Relaxed structures from a DFT study of SiH2Cl adsorbed on Si-terminated Mo3Si(110) precovered with 3.7 N(CH3)2 per nm²

They can include metastable forms and reference structures, such as a clean host or a free molecule. Learned potentials proposed many of the starting structures, and made any amorphous part.

A slab (C10ClH32Mo48N5Si25), relaxed in rev-vdW-DF2 with the first 32 atoms held:
121
Lattice="11.9807 0 0 -3.9936 11.2955 0 0 0 22.5" pbc="T T F"
Si 5.99 0 6
Si 9.984 1.412 6
Si 1.997 2.824 6
Si 5.99 4.236 6
Si -1.997 5.648 6
Si 1.997 7.06 6
Si 5.99 8.472 6
Si -1.997 9.884 6
Mo 0.499 0.706 6.865
Mo 3.494 0.706 6.865
Mo -0.499 3.53 6.865
Mo 8.486 3.53 6.865
Mo 4.493 6.354 6.865
Mo 7.488 6.354 6.865
Mo 0.499 9.178 6.865
Mo 3.494 9.178 6.865
Mo 7.987 0.706 7.729
Mo 5.99 2.118 7.729
Mo 3.994 3.53 7.729
Mo 1.997 4.942 7.729
Mo 0 6.354 7.729
Mo -1.997 7.766 7.729
Mo 7.987 9.178 7.729
Mo 5.99 10.589 7.729
Mo 1.498 2.118 8.594
Mo 10.483 2.118 8.594
Mo 6.489 4.942 8.594
Mo 9.485 4.942 8.594
Mo 2.496 7.766 8.594
Mo 5.491 7.766 8.594
Mo -1.498 10.589 8.594
Mo 1.498 10.589 8.594
Si 0.003 0.011 9.432
Si 4.011 1.395 9.423
Si 7.995 2.824 9.45
Si -0.002 4.245 9.441
Si 7.983 7.058 9.425
Si -0.003 8.489 9.446
Si 3.989 5.635 9.453
Si 3.978 9.869 9.451
Mo 9.424 0.627 10.325
Mo 6.623 0.772 10.321
Mo 5.471 3.429 10.344
Mo 2.53 3.6 10.323
Mo 1.456 6.315 10.347
Mo -1.444 6.434 10.293
Mo -2.571 9.119 10.335
Mo 6.521 9.293 10.283
Mo 1.99 0.717 11.145
Mo 0.015 2.116 11.116
Mo 9.976 3.535 11.149
Mo 5.976 6.349 11.089
Mo 0.003 10.586 11.125
Mo 7.977 4.921 11.173
Mo 3.965 7.754 11.157
Mo 1.991 9.159 11.178
Mo 4.37 1.96 11.968
Mo 8.37 7.631 11.996
Mo 0.478 4.906 12.052
Mo 3.497 5.017 12.091
Mo -0.448 7.876 12.102
Mo 4.486 10.481 12.244
Mo 7.569 10.703 12.222
Mo 7.583 2.266 12.391
Si 6.055 0.087 12.648
Si 9.984 1.413 12.629
Si 6.052 8.491 12.599
Si 5.933 4.26 12.707
Si -1.923 5.73 12.661
Si -2.031 9.892 12.728
Si 1.999 2.873 12.852
Si 1.956 7.043 12.923
H 7.575 10.647 14.043
N 4.952 4.742 14.146
N -1.294 8.97 14.132
H 5.399 6.813 14.252
Si 5.9 10.667 14.342
N 7.505 2.409 14.425
H 8.689 4.163 14.374
H 0.478 10.111 14.352
N 1.603 2.469 14.523
H 8.855 7.915 14.475
H 3.324 9.035 14.502
H 4.504 2.724 14.593
H -0.068 3.756 14.57
H 3.105 1.015 14.692
N 2.15 7.299 14.663
C 5.304 5.946 14.912
C -2.238 8.274 15.025
C -0.244 9.563 14.972
H 5.981 1.095 15.057
H -0.397 2.101 15.133
C 0.365 2.909 15.13
C 8.367 3.385 15.079
C 4.568 3.696 15.104
H 1.043 5.571 15.101
H 1.486 0.46 15.194
C 2.179 1.329 15.197
H 9.936 0.535 15.297
C 2.885 8.385 15.274
C 6.967 1.469 15.386
H 7.62 0.58 15.488
H 9.275 2.903 15.493
H 3.581 3.923 15.536
H 6.256 5.813 15.458
H -1.748 7.399 15.486
H 0.282 8.756 15.495
H 4.511 6.15 15.644
C 1.584 6.373 15.622
H -0.678 10.243 15.726
H -2.598 8.958 15.814
H 5.315 3.624 15.913
H 7.83 3.871 15.918
H 3.704 8.016 15.914
H 2.237 9.014 15.918
Cl 6.218 9.159 15.887
H 0.528 3.228 16.178
H 2.417 1.568 16.253
H 2.368 5.909 16.253
H 0.875 6.878 16.31
H 6.865 1.935 16.382

A slab (C10ClH32Mo48N5Si25), relaxed in rev-vdW-DF2 with the first 32 atoms held:
121
Lattice="11.9807 0 0 -3.9936 11.2955 0 0 0 22.5" pbc="T T F"
Si 5.99 0 6
Si 9.984 1.412 6
Si 1.997 2.824 6
Si 5.99 4.236 6
Si -1.997 5.648 6
Si 1.997 7.06 6
Si 5.99 8.472 6
Si -1.997 9.884 6
Mo 0.499 0.706 6.865
Mo 3.494 0.706 6.865
Mo -0.499 3.53 6.865
Mo 8.486 3.53 6.865
Mo 4.493 6.354 6.865
Mo 7.488 6.354 6.865
Mo 0.499 9.178 6.865
Mo 3.494 9.178 6.865
Mo 7.987 0.706 7.729
Mo 5.99 2.118 7.729
Mo 3.994 3.53 7.729
Mo 1.997 4.942 7.729
Mo 0 6.354 7.729
Mo -1.997 7.766 7.729
Mo 7.987 9.178 7.729
Mo 5.99 10.589 7.729
Mo 1.498 2.118 8.594
Mo 10.483 2.118 8.594
Mo 6.489 4.942 8.594
Mo 9.485 4.942 8.594
Mo 2.496 7.766 8.594
Mo 5.491 7.766 8.594
Mo -1.498 10.589 8.594
Mo 1.498 10.589 8.594
Si 3.995 1.407 9.432
Si -0.011 4.222 9.418
Si 3.991 5.673 9.433
Si 7.982 7.069 9.428
Si 0.009 8.482 9.425
Si 3.988 9.864 9.445
Si 11.97 0.005 9.481
Si 7.996 2.818 9.451
Mo 9.456 0.622 10.304
Mo 6.554 0.757 10.319
Mo 5.45 3.46 10.31
Mo 2.532 3.611 10.303
Mo -1.428 6.426 10.283
Mo -2.574 9.139 10.326
Mo 6.484 9.239 10.328
Mo 1.42 6.253 10.356
Mo 2.022 0.687 11.129
Mo 7.992 4.973 11.105
Mo 1.983 9.166 11.138
Mo 0.004 10.585 11.149
Mo 0.025 2.165 11.216
Mo 10.008 3.574 11.155
Mo 5.994 6.374 11.162
Mo 3.993 7.752 11.202
Mo 4.463 2.025 12.017
Mo 3.617 4.984 12.036
Mo 8.412 7.713 12.013
Mo -0.466 7.887 12.018
Mo 7.532 2.248 12.054
Mo 4.384 10.449 12.089
Mo 7.543 10.716 12.219
Mo 0.455 4.895 12.259
Si 9.826 1.355 12.637
Si -1.967 5.77 12.646
Si 2.127 2.887 12.675
Si 6.017 4.23 12.736
Si 1.948 7.004 12.7
Si 6.057 0.072 12.76
Si -2.028 9.845 12.8
Si 6.016 8.552 12.899
Si 0.458 1.17 13.707
H 7.684 10.842 13.998
N 3.141 10.708 14.135
N 1.311 6.003 14.17
N 6.685 3.612 14.302
H 8.521 4.651 14.307
H 1.986 8.943 14.277
H 3.167 4.955 14.441
H 5.297 6.184 14.363
H -0.327 7.318 14.545
N -1.482 9.569 14.476
H 0.126 10.927 14.484
H 1.619 0.982 14.626
N 5.981 8.153 14.638
H 7.832 1.34 14.669
H 4.94 2.486 14.741
C 2.777 9.463 14.834
H 8.889 8.257 14.861
H 3.647 8.797 14.911
C 7.829 4.18 15.016
C 2.286 5.287 15.02
C 7.691 0.352 15.125
C 0.337 6.631 15.089
Cl -0.738 2.215 15.23
C 5.484 6.905 15.171
C -0.515 10.384 15.192
C 5.713 3.077 15.261
H 6.616 10.042 15.331
C -2.363 8.88 15.405
H 8.67 0.002 15.483
H 1.825 4.385 15.458
H 8.375 3.384 15.552
H -0.284 5.855 15.568
H 4.536 7.055 15.73
C 6.243 9.086 15.717
H 5.212 3.896 15.814
H 7.513 4.936 15.758
H 2.637 5.948 15.832
H 0.115 9.748 15.839
H 2.399 9.689 15.847
H -1.018 11.128 15.842
H 6.206 6.469 15.887
H 0.869 7.198 15.876
H 7.01 0.438 15.991
H 6.214 2.432 15.998
H -2.918 9.603 16.031
H -1.78 8.228 16.084
H 5.326 9.278 16.31
H 6.99 8.671 16.419

A slab (C10ClH32Mo48N5Si25), relaxed in rev-vdW-DF2 with the first 32 atoms held:
121
Lattice="11.9807 0 0 -3.9936 11.2955 0 0 0 22.5" pbc="T T F"
Si 5.99 0 6
Si 9.984 1.412 6
Si 1.997 2.824 6
Si 5.99 4.236 6
Si -1.997 5.648 6
Si 1.997 7.06 6
Si 5.99 8.472 6
Si -1.997 9.884 6
Mo 0.499 0.706 6.865
Mo 3.494 0.706 6.865
Mo -0.499 3.53 6.865
Mo 8.486 3.53 6.865
Mo 4.493 6.354 6.865
Mo 7.488 6.354 6.865
Mo 0.499 9.178 6.865
Mo 3.494 9.178 6.865
Mo 7.987 0.706 7.729
Mo 5.99 2.118 7.729
Mo 3.994 3.53 7.729
Mo 1.997 4.942 7.729
Mo 0 6.354 7.729
Mo -1.997 7.766 7.729
Mo 7.987 9.178 7.729
Mo 5.99 10.589 7.729
Mo 1.498 2.118 8.594
Mo 10.483 2.118 8.594
Mo 6.489 4.942 8.594
Mo 9.485 4.942 8.594
Mo 2.496 7.766 8.594
Mo 5.491 7.766 8.594
Mo -1.498 10.589 8.594
Mo 1.498 10.589 8.594
Si 3.976 1.407 9.437
Si -0.014 4.228 9.444
Si 3.985 5.656 9.45
Si 7.988 7.045 9.43
Si 0.014 8.485 9.424
Si 3.998 9.887 9.433
Si -3.982 11.293 9.45
Si 7.986 2.823 9.454
Mo 9.443 0.668 10.333
Mo 6.533 0.769 10.33
Mo 5.442 3.452 10.319
Mo 2.501 3.614 10.342
Mo 1.415 6.285 10.309
Mo -1.402 6.42 10.295
Mo -2.518 9.068 10.303
Mo 6.551 9.236 10.328
Mo 1.974 0.7 11.144
Mo 7.979 4.946 11.11
Mo 5.991 6.359 11.148
Mo 4.03 7.789 11.14
Mo 1.989 9.187 11.118
Mo -0.003 2.12 11.172
Mo 9.99 3.514 11.168
Mo -0.006 10.575 11.153
Mo 4.403 2.004 11.991
Mo 3.537 5.001 12.043
Mo 4.464 10.56 12.014
Mo 7.524 10.639 12.042
Mo 7.535 2.183 12.104
Mo 8.434 7.689 12.057
Mo 0.423 4.878 12.231
Mo -0.385 7.836 12.218
Si -2.002 5.719 12.603
Si 2.036 7.024 12.627
Si 5.933 4.21 12.721
Si -2.047 9.785 12.685
Si 6.022 0.028 12.836
Si 6.006 8.533 12.834
Si 9.947 1.382 12.881
Si 2.007 2.826 12.854
H 0.479 5.042 14.079
N 6.731 3.435 14.162
H 8.459 4.652 14.288
Si 0.003 6.629 14.365
H 4.494 6.69 14.419
H 1.698 0.385 14.48
H -0.283 3.087 14.539
H 3.699 9.724 14.501
N 1.871 10.778 14.502
N 10.214 1.6 14.611
H 4.976 2.317 14.591
N 2.213 2.424 14.573
N 6 8.154 14.555
H 3.98 0.341 14.722
C 7.72 4.183 14.945
H 3.01 4.322 15.023
H 2.296 8.764 15.018
H 7.452 9.61 15.024
C 5.857 2.726 15.109
C 2.749 9.776 15.061
H 5.107 11.19 15.107
C 1.734 1.207 15.209
C 10.854 2.778 15.171
C 5.138 7.166 15.172
H 0.043 9.913 15.162
C 0.608 10.87 15.197
H 10.179 3.641 15.256
H 1.129 6.776 15.36
C 2.501 3.483 15.527
H 7.237 4.975 15.546
C 6.882 8.805 15.513
C 9.507 0.794 15.587
H 0.722 1.317 15.631
H 6.402 1.889 15.574
H 8.228 3.499 15.639
H 5.728 6.378 15.678
Cl -1.568 6.31 15.826
H 5.508 3.42 15.894
H 4.489 7.633 15.939
H 7.606 8.087 15.942
H 2.406 0.922 16.037
H 1.581 3.883 15.996
H 8.664 1.339 16.057
H 2.981 10.002 16.121
H -0.75 2.561 16.185
H 3.154 3.104 16.333
H 6.298 9.239 16.345
H 0.76 11.139 16.261
H 10.191 0.479 16.396

A slab (C10ClH32Mo48N5Si25), relaxed in rev-vdW-DF2 with the first 32 atoms held:
121
Lattice="11.9807 0 0 -3.9936 11.2955 0 0 0 22.5" pbc="T T F"
Si 5.99 0 6
Si 9.984 1.412 6
Si 1.997 2.824 6
Si 5.99 4.236 6
Si -1.997 5.648 6
Si 1.997 7.06 6
Si 5.99 8.472 6
Si -1.997 9.884 6
Mo 0.499 0.706 6.865
Mo 3.494 0.706 6.865
Mo -0.499 3.53 6.865
Mo 8.486 3.53 6.865
Mo 4.493 6.354 6.865
Mo 7.488 6.354 6.865
Mo 0.499 9.178 6.865
Mo 3.494 9.178 6.865
Mo 7.987 0.706 7.729
Mo 5.99 2.118 7.729
Mo 3.994 3.53 7.729
Mo 1.997 4.942 7.729
Mo 0 6.354 7.729
Mo -1.997 7.766 7.729
Mo 7.987 9.178 7.729
Mo 5.99 10.589 7.729
Mo 1.498 2.118 8.594
Mo 10.483 2.118 8.594
Mo 6.489 4.942 8.594
Mo 9.485 4.942 8.594
Mo 2.496 7.766 8.594
Mo 5.491 7.766 8.594
Mo -1.498 10.589 8.594
Mo 1.498 10.589 8.594
Si -0.006 0.017 9.445
Si 3.996 1.397 9.431
Si 7.995 2.824 9.444
Si 3.998 5.638 9.444
Si 7.979 7.067 9.445
Si -0.004 8.488 9.428
Si 3.992 9.875 9.43
Si 0.002 4.239 9.453
Mo 9.433 0.618 10.319
Mo 6.594 0.762 10.305
Mo 5.453 3.436 10.325
Mo 2.516 3.581 10.333
Mo 1.463 6.295 10.325
Mo -1.432 6.427 10.314
Mo -2.58 9.139 10.336
Mo 6.523 9.282 10.31
Mo 9.981 3.548 11.114
Mo 7.991 4.951 11.142
Mo 3.988 7.775 11.117
Mo 2.007 9.182 11.144
Mo -0.009 10.601 11.125
Mo 1.979 0.701 11.162
Mo 0.015 2.123 11.17
Mo 5.986 6.335 11.154
Mo 4.393 1.993 11.996
Mo 3.507 4.953 12.047
Mo 8.439 7.701 12.045
Mo -0.413 7.903 11.987
Mo 7.554 2.25 12.144
Mo 0.476 4.888 12.107
Mo 4.463 10.47 12.243
Mo 7.52 10.7 12.229
Si 9.913 1.425 12.631
Si 6.04 8.469 12.646
Si 6.064 0.072 12.654
Si 5.905 4.193 12.729
Si -1.969 5.723 12.712
Si 1.982 7.042 12.817
Si -1.999 9.869 12.835
Si 1.992 2.864 12.904
N 6.721 3.329 14.144
N -0.867 5.271 14.113
H 7.4 10.601 14.067
H 10.606 3.221 14.305
H 8.357 4.648 14.317
H 3.864 5.679 14.419
Si 5.751 10.707 14.377
H 0.317 10.833 14.427
H 0.909 0.612 14.48
H 4.998 2.135 14.539
H -0.485 7.326 14.53
N 2.499 7.28 14.481
N -1.502 9.784 14.538
N 1.905 2.453 14.631
H 4.602 7.242 14.83
H 1.218 8.885 14.809
C -1.02 4.057 14.92
C 7.699 4.057 14.964
C -0.524 6.354 15.048
C 3.693 6.627 14.968
H 8.936 8.429 15.022
C 5.877 2.546 15.063
C 1.019 1.445 15.185
H 3.262 3.953 15.179
C 2.143 8.469 15.222
H 2.924 9.254 15.162
C -0.484 10.622 15.15
H 9.783 0.632 15.266
H -0.045 3.804 15.347
H 0.005 1.821 15.408
H 3.122 0.298 15.495
H 6.454 1.701 15.475
H 8.296 3.335 15.54
H 0.464 6.165 15.497
C -2.399 9.177 15.511
C 2.533 3.28 15.643
H 7.189 4.742 15.668
H 10.255 4.225 15.752
H -1.289 6.416 15.843
H 5.524 3.184 15.893
H 3.599 6.386 16.045
Cl 5.952 9.258 15.981
H -3.063 9.919 15.991
H -0.048 10.106 16.023
H 1.427 1.056 16.132
H 1.805 3.904 16.203
H 1.983 8.23 16.292
H -1.817 8.679 16.307
H 3.059 2.651 16.386

A slab (C10H30Mo48N5Si24), relaxed in rev-vdW-DF2 with the first 32 atoms held:
117
Lattice="11.9807 0 0 -3.9936 11.2955 0 0 0 22.5" pbc="T T F"
Si 5.99 0 6
Si 9.984 1.412 6
Si 1.997 2.824 6
Si 5.99 4.236 6
Si -1.997 5.648 6
Si 1.997 7.06 6
Si 5.99 8.472 6
Si -1.997 9.884 6
Mo 0.499 0.706 6.865
Mo 3.494 0.706 6.865
Mo -0.499 3.53 6.865
Mo 8.486 3.53 6.865
Mo 4.493 6.354 6.865
Mo 7.488 6.354 6.865
Mo 0.499 9.178 6.865
Mo 3.494 9.178 6.865
Mo 7.987 0.706 7.729
Mo 5.99 2.118 7.729
Mo 3.994 3.53 7.729
Mo 1.997 4.942 7.729
Mo 0 6.354 7.729
Mo -1.997 7.766 7.729
Mo 7.987 9.178 7.729
Mo 5.99 10.589 7.729
Mo 1.498 2.118 8.594
Mo 10.483 2.118 8.594
Mo 6.489 4.942 8.594
Mo 9.485 4.942 8.594
Mo 2.496 7.766 8.594
Mo 5.491 7.766 8.594
Mo -1.498 10.589 8.594
Mo 1.498 10.589 8.594
Si 3.984 1.409 9.442
Si 7.993 2.835 9.439
Si -0.013 4.225 9.434
Si 3.99 5.655 9.45
Si 7.981 7.043 9.437
Si 0.011 8.489 9.434
Si 3.994 9.874 9.442
Si -3.985 11.294 9.451
Mo 9.444 0.652 10.322
Mo 6.53 0.767 10.315
Mo 5.451 3.478 10.321
Mo 2.526 3.594 10.336
Mo 1.43 6.278 10.308
Mo -1.436 6.446 10.311
Mo -2.549 9.089 10.309
Mo 6.54 9.231 10.337
Mo 9.996 3.529 11.139
Mo 7.98 4.95 11.148
Mo 1.991 9.183 11.147
Mo 0.005 10.583 11.147
Mo 1.988 0.713 11.158
Mo -0.004 2.116 11.157
Mo 5.993 6.354 11.162
Mo 4.001 7.759 11.152
Mo 4.463 2.068 12.006
Mo 7.526 2.173 12.006
Mo 3.532 4.971 12.046
Mo 4.455 10.552 12.012
Mo 0.471 4.88 12.074
Mo 8.438 7.708 12.082
Mo -0.45 7.83 12.11
Mo 7.503 10.633 12.053
Si -1.945 5.707 12.658
Si 1.961 6.993 12.678
Si -2.046 9.813 12.674
Si 6.037 0.075 12.85
Si 9.961 1.382 12.836
Si 5.988 4.193 12.838
Si 5.984 8.501 12.844
Si 2.035 2.821 12.854
H 4.696 6.446 14.439
H 1.318 0.541 14.468
N 9.977 1.822 14.545
H -0.507 3.295 14.453
H 7.931 5.598 14.486
N 1.754 10.956 14.543
N 1.917 2.552 14.6
N 6.375 4.183 14.563
N 5.756 8.26 14.578
H 3.976 0.775 14.669
H 3.438 9.71 14.671
H 9.878 3.922 14.91
H 4.842 2.806 14.971
C 10.563 3.059 15.022
H 1.896 8.896 15.047
H -0.22 10.341 15.048
H 8.657 0.276 15.068
H 2.645 4.472 15.073
C 4.853 7.276 15.145
H 6.98 9.898 15.082
C 1.419 1.338 15.219
C 7.36 5.016 15.223
C 2.457 9.853 15.153
C 0.47 11.211 15.152
H 3.862 7.706 15.387
C 9.079 1.193 15.499
C 5.605 3.391 15.504
C 2.166 3.611 15.564
C 6.382 9.114 15.572
H 0.431 1.484 15.691
H 8.232 1.852 15.768
H 8.063 4.398 15.81
H 6.886 5.722 15.929
H 2.115 0.994 16.009
H 1.228 3.966 16.034
H 6.252 2.686 16.061
H 10.823 2.97 16.091
H 5.269 6.869 16.082
H 4.579 0.131 16.231
H 5.097 4.04 16.243
H 7.051 8.527 16.232
H 5.625 9.605 16.212
H 2.614 10.037 16.233
H 9.621 0.935 16.429
H 2.826 3.25 16.374
